Simulation summary

HSE06 gives interstitial Cu diffusion in hafnium silicate (HfSiO₄) (zircon-type, q=+2, unpaired electrons: 1) (remark: this method missed its lab check) a ΔEm ([0 0 1] direction) of 0.33 eV.
r²SCAN gives the (0 0 1) face of YPdSi (Pmmn, No. 59) (top layer Pd, then Si) a mean in-plane tensile surface stress of 0.5 N/m.
DD-RSH-CAM predicts that Sn on the In site in ordered In₁.₅Ga₀.₅O₃ (R3̄, No. 148) has a (+/0) donor level above the valence band of 4.07 eV and a (+/0) donor level below the conduction band of 0.02 eV.
r2SCAN with HSE06 band edges predicts that Se on Sb's site in Ti2Ni2GaSb (I-42d) (remark: further charges may be stable) has a (+/0) donor level above the valence band of 0.70 eV and a (+/0) donor level below the conduction band of 0.02 eV.
HSE06 predicts that the La-Ca pair (La_Zr–Ca_Zr) in monoclinic zirconium dioxide (remark: the host may rearrange around Ca_Zr–La_Zr(-1)) has a metastable (-/2-) double acceptor level above the valence band of 2.13 eV and a metastable (-/2-) double acceptor level below the conduction band of 3.08 eV.
r2SCAN+U gives the (001) surface of SrW2O6 (C2/m) (ending in half a plane of Sr over 3 O) an outward shift δz of outer Sr atoms with respect to mid-slab of -0.47 Å.
PBE0 predicts that the Lu-Ba pair (Lu_Hf–Ba_Hf) in monoclinic hafnia has a metastable (2-/3-) triple acceptor level above the valence band of 2.28 eV.
r²SCAN predicts that the (0 0 1) face of MgZrNi₂Bi₂ (I4̄2d, No. 122) (top layer 2 Ni, then MgZrBi₂, from the bulk band edges) has an electron affinity of 3.40 eV.
r²SCAN gives the (1 0 0) face of SrPtIn₂ (Cmcm, No. 63) (top layer SrPtIn₂, then SrPtIn₂) a mean in-plane tensile surface stress of 1.1 N/m.
r²SCAN gives the (011) surface of CeYbS3 (Cmcm) (ending in S over S, S and Ce2Yb2) an outward shift δz of outer S atoms with respect to mid-slab of -0.22 Å.
HSE06 predicts that the (1 0 0) face of Mg₂Sn₂AsP₃ (C2, No. 5) (top layer a half layer of P, then MgSn, from the bulk band edges) has an electron affinity of 3.90 eV.
r2SCAN with HSE06 band edges gives Li on the Ca site in Ca₃AlN₃ (P2₁/c, No. 14) (Wyckoff position 4e at (0.35, 0.72, 0.8)) (remark: further charges may be stable) a N_unpaired (q = 0) of 1 and a N_unpaired (q = -1) of 0.00.
HSE06 gives vanadium on the Zn site in HgZn₂Se₃ (Cc, No. 9) (4a (0.0, 0.42, 0.0)) a (+/0) donor level above the valence band of 1.19 eV and a (+/0) donor level below the conduction band of 0.25 eV.
r2SCAN with HSE06 band edges predicts that a Sn monovacancy in Zn₂SnSiAs₄ (I4̄, No. 82) (remark: further charges may be stable) has a N_unpaired (q = +2) of 0.00, a N_unpaired (q = +1) of 1, a N_unpaired (q = 0) of 0.00 and a N_unpaired (q = -3) of 1.
r²SCAN gives the (0001) face of CoNi₇ (P6̄m2, No. 187) (top layer 4 Ni, then CoNi₃) a vacuum work function of 4.92 eV.
r2SCAN+rVV10 with HSE06 band edges gives Te vacancy in LaYTe3 (Cmcm) (site 8f at 0 0.35 0.56, in the growth that favours it most) (remark: further charges may be stable) a ΔHf (EF = E_VBM + Eg/2) of 1.11 eV.